Computed values

## InGaSe$_2$, ultrathin sheet, under an in-plane biaxial strain of +1.5%
PBE results
direction-averaged hole mass m$_h$ (harmonic mean): 2.614 m0
ΔE vs. the undeformed cell: 2.922 meV/atom
mean in-plane stress (σ$_{xx}$ + σ$_{yy}$)/2 (negative in compression): 1.020 N/m

## BaSrZr2O6 (space group P4/mmm)
PBE results
remark: doubtful
direction-averaged hole mass m$_h$ (harmonic mean): 1.234 m0

## MgGeO$_2$ (space group P4mm), under an applied pressure of 3 GPa
LDA results
direction-averaged hole mass m$_h$ (harmonic mean): 0.991 m0

## Hf$_2$TiSiO$_8$ (space group I-4m2)
PBEsol+U results
direction-averaged hole mass m$_h$ (harmonic mean): 4.180 m0

## wurtzite gallium monophosphide, uniaxial strain ∥ [1-100]: +1.5%, transverse dimensions constant
PBEsol results
direction-averaged hole mass m$_h$ (harmonic mean): 0.255 m0
ΔE vs. the undeformed cell: 2.026 meV/atom
σ (uniaxial, tension positive): 2.353 GPa
experimental value: unstrained GaP (F-43m): hole mass 0.5 m_e (mean value)

## Mg5Cd2O7 (space group I4/mmm), +3% biaxial strain in the (001) plane
PBE results
direction-averaged hole mass m$_h$ (harmonic mean): 0.762 m0
ΔE vs. the undeformed cell: 12.78 meV/atom
average in-plane stress (σ$_{xx}$ + σ$_{yy}$)/2 (tensile > 0): 5.914 GPa

## InScZnO4 (space group R3m), +3% uniaxial strain along [1-100], other dimensions held
PBEsol results
remark: doubtful
direction-averaged hole mass m$_h$ (harmonic mean): 2.157 m0

## MgSn$_3$O$_4$ (space group P4mm)
LDA results
direction-averaged hole mass m$_h$ (harmonic mean): 0.948 m0

## Lu$_4$InNbO$_{10}$ (space group Cc)
r2SCAN results
remark: doubtful
direction-averaged hole mass m$_h$ (harmonic mean): 7.684 m0

## MgZn2O3 (space group Cmc21), +4.5% shear strain between [010] and [100]
LDA results
direction-averaged hole mass m$_h$ (harmonic mean): 0.845 m0
ΔE vs. the undeformed cell: 2.986 meV/atom
shearing stress: 1.858 GPa

## vacancy-ordered double perovskite cesium hexachloroplatinate(IV), +1.5% biaxial strain in (001), no Poisson relaxation
PBEsol results
remark: doubtful
direction-averaged hole mass m$_h$ (harmonic mean): 3.311 m0

## vacancy-ordered double perovskite cesium chlorostannate, uniaxial strain ∥ [001]: +2.4%, transverse dimensions constant
r²SCAN+D3(BJ) results
remark: doubtful
direction-averaged hole mass m$_h$ (harmonic mean): 1.745 m0

## LaYAl$_2$O$_6$ (space group R32)
LDA results
remark: doubtful
direction-averaged hole mass m$_h$ (harmonic mean): 0.980 m0

## SiGe (space group P6$_3$mc)
PBE results
remark: doubtful: the gap is so narrow that the bands may be inverted
direction-averaged hole mass m$_h$ (harmonic mean): 0.100 m0

## SnGe$_3$Si$_2$N$_8$ (space group Pm), uniaxial strain ∥ [010]: -1.6%
PBEsol results
remark: doubtful
direction-averaged hole mass m$_h$ (harmonic mean): 2.401 m0

## Sb2AlAs3 (space group P3m1)
RPBE results
remark: doubtful: it relaxed to a cell whose proportions differ from the given one's by over 8%
direction-averaged hole mass m$_h$ (harmonic mean): 0.774 m0

## AlBNAs (space group P-6m2)
r²SCAN+D3(BJ) results
direction-averaged hole mass m$_h$ (harmonic mean): 0.192 m0

## AlB$_3$N$_4$ (space group Pmm2), under an applied pressure of 0.5 GPa
rev-vdW-DF2 results
remark: doubtful
direction-averaged hole mass m$_h$ (harmonic mean): 1.138 m0

## h-BN (space group P63/mmc), +0.8% uniaxial strain along [11-20]
PBEsol results
remark: doubtful
direction-averaged hole mass m$_h$ (harmonic mean): 0.939 m0

## Al$_4$Se$_3$S (space group P3m1)
PBE+D3(BJ) results
direction-averaged hole mass m$_h$ (harmonic mean): 0.463 m0
shear modulus (VRH average): 18.71 GPa
Hill Young's modulus E$_H$: 46.86 GPa
second-order elastic constant C$_{11}$: 96.95 GPa
second-order elastic constant C$_{12}$: 25.91 GPa

## Sn$_2$SiGeO$_8$ (space group Cmmm), under an applied pressure of 4 GPa
LDA results
direction-averaged hole mass m$_h$ (harmonic mean): 1.372 m0

## PbSrTi$_2$O$_6$ (space group I-42m), at the lattice parameters of PbSrSn$_2$O$_6$
r2SCAN results
remark: doubtful
direction-averaged hole mass m$_h$ (harmonic mean): 1.599 m0

## K$_3$TaO$_8$ (space group I-42m), +1.5% isotropic strain within the (001) plane
r²SCAN+D3(BJ)-ATM results
direction-averaged hole mass m$_h$ (harmonic mean): 3.983 m0
ΔE vs. the undeformed cell: 2.205 meV/atom
average in-plane stress (σ$_{xx}$ + σ$_{yy}$)/2 (tensile > 0): 1.544 GPa

## BiAsO4 (space group I41/a), +2% biaxial strain in the (001) plane
PBE results
direction-averaged hole mass m$_h$ (harmonic mean): 1.148 m0
ΔE vs. the undeformed cell: 6.642 meV/atom
average in-plane stress (σ$_{xx}$ + σ$_{yy}$)/2 (tensile > 0): 4.142 GPa

## SnSiS4 (space group I-4)
GLLB-SC results
direction-averaged hole mass m$_h$ (harmonic mean): 0.857 m0

## W$_3$MoS$_8$ (space group Imm2), +1.6% biaxial strain in (010), no Poisson relaxation
PBE+D3(BJ) results
direction-averaged hole mass m$_h$ (harmonic mean): 0.628 m0
ΔE vs. the undeformed cell: 7.746 meV/atom
average in-plane stress (σ$_{xx}$ + σ$_{yy}$)/2 (tensile > 0): 4.519 GPa

## ScAlSi2O7 (space group C2)
PBEsol results
direction-averaged hole mass m$_h$ (harmonic mean): 2.517 m0

## KCaZrTaO6 (space group F-43m)
AM05 results
remark: doubtful
direction-averaged hole mass m$_h$ (harmonic mean): 1.376 m0

## B$_2$NAs (space group P-6m2)
r²SCAN+rVV10 results
direction-averaged hole mass m$_h$ (harmonic mean): 0.114 m0

## Hf$_4$S$_7$Se (space group P3m1), -1.5% isotropic strain within the (0001) plane
PBE+D3(BJ) results
remark: doubtful
direction-averaged hole mass m$_h$ (harmonic mean): 0.376 m0

## GeSi$_7$ (space group Cm)
PBEsol results
direction-averaged hole mass m$_h$ (harmonic mean): 0.203 m0

## AlB3As4 (space group P-43m)
PBEsol results
direction-averaged hole mass m$_h$ (harmonic mean): 0.222 m0